Simulation summary

Task: estimate the HSE06@PBE result for SrCaBr4 (P4/nmm).
Answer: computed Eg (direct) 4.640 eV

Q: What does HSE06@PBE give for GaAlInAs3 (Cm, monoclinic)?
A: The computed Eg (direct) is 0.899 eV.